Calculated properties

crystal  symmetry  system  method  result
AlMn (101)  P4/mmm  t$_{film}$ = 10.7 Å  HSE06  computed electronic band gap 0.00 eV
In$_3$Zr$_3$Sc (0001)  P6$_3$/m  t$_{film}$ = 9.8 Å  PET-MAD-S 1.6 (machine-learned potential)  γ$_{surf}$ 1.21 J m⁻²